Calculated properties

We ran r2SCAN meta-GGA on iron replacing silicon at the Shockley partial of 30° character in cubic elemental silicon [Fd-3m] (Burgers vector 1/6⟨112⟩, line along ⟨110⟩, glide plane (111), core structure: glide set, with its core atoms paired along the line, one defect per 15.4 Å of line) and found that its nearest-neighbor distance of Fe in bulk, q = -1 is 2.37 Å, its q_Löwdin(Fe), bulk, defect charge -1 is 0.96 e and its Hirshfeld magnetic moment of Fe in the bulk in charge state -1 is 3.45 μ_B.